{"formula": "fluorine-on-oxygen substitutional defect in amorphous indium-gallium-zinc oxide (In:Ga:Zn molar ratio of 5:1:3)", "case": "on a fourfold-coordinated O site with Zn (1.91, 1.98 Å) and In (2.16, 2.23 Å) neighbors in the defect-free host", "xc": "HSE", "remark": "a learned potential made the glass; not checked against measurements; one site in one model", "Fermi level, counted upwards from the conduction band minimum, at which the ion takes two electrons and parts into a neutral O vacancy and a distant ion (charge +1) [eV]": 0.64}
{"formula": "MgF2 (110) surface", "case": "ligand transfer F* + BCl3 → Cl* + BFCl2, which hands Cl to a top Mg atom (originally bonded to 5 F), surface area of 1.58 nm² per cell", "xc": "r²SCAN+rVV10", "remark": "not checked against measurements; the ligand ends on another atom", "E(separated products) − E(most strongly bound state found) [eV]": 0.99}
{"formula": "monoclinic (P21/c) ZrO2 with Si on 3.12% of the cation sites and Ti on 3.12% of the cation sites", "case": "stress-free, one quasi-random Zr30SiTiO64 cell", "xc": "r²SCAN", "orientationally averaged static dielectric constant, clamped cell": 20.5, "minimum principal static dielectric constant (clamped, constant strain)": 16.8, "intermediate principal static dielectric constant (strain-clamped)": 21.1, "greatest principal value of the static relative permittivity tensor at zero strain change": 23.5}
{"formula": "B3 aluminum arsenide", "case": "hydrogen in an interstitial position (H(i)), M_tot = 0 μ_B at q = +1, M_tot = 1 μ_B at q = 0", "xc": "DD-r²SCAN", "remark": "one charge is never the lowest (negative U); such values missed their lab check", "reorganisation energy λ for q = +1, starting at the q = 0 equilibrium geometry [eV]": 1.76, "reorganisation energy λ for q = 0, starting at the q = +1 equilibrium geometry [eV]": 0.48}
{"formula": "lone C ad-atom on Mo(100)", "xc": "GGA-PBEsol", "remark": "not checked against measurements; probably depends on the cell's size", "Ead, free-atom reference (negative for exothermic adsorption) [eV]": -9.784}
{"formula": "w-aluminum nitride", "case": "cobalt substitutional on aluminum (Co(Al)), charge 0, spin 2, about Cs symmetry, nucleus: Al with 4 N at 1.88 to 1.90 Å, 3.13 Å from the atom with the most spin, mean of 2 alike", "xc": "DD-PBE0 on HSE06 geometries", "remark": "the isotropic part lacks core polarization", "²⁷Al isotropic hyperfine coupling constant [MHz]": 1.14, "²⁷Al dipolar hyperfine coupling b (A∥ = a_iso + 2b) [MHz]": 0.62}
{"formula": "Ge4 S3 Se1", "sg": "P-1", "case": "hafnium substitutional on germanium (Hf(Ge)), chemically ordered alloy, 2i site, 3 S neighbors, mean bond length 2.44 Å", "xc": "r²SCAN+rVV10", "remark": "the spin is unsure", "number of unpaired electrons in the +2 charge state": 0.0, "number of unpaired electrons in the +1 charge state": 1, "number of unpaired electrons in the 0 charge state": 0.0, "Hf local moment for q = +1 (PAW sphere) [μB]": 0.39}
{"formula": "wurtzite GaN", "sg": "P63mc", "case": "Fe on Ga's site next to O on N's site, charge +1, spin 5/2, about Cs symmetry, nucleus: Ga with 4 N at 1.94 to 1.96 Å, 3.18 Å from the atom with the most spin, mean of 2 alike", "xc": "r²SCAN on HSE06 geometries", "remark": "the isotropic part lacks core polarization; in a test radical the isotropic part was over 25% off the all-electron value", "isotropic hf interaction constant a of ⁶⁹Ga [MHz]": 7.48, "dipolar hyperfine coupling T(⁶⁹Ga) (A∥ = A_iso + 2T) [MHz]": 1.26}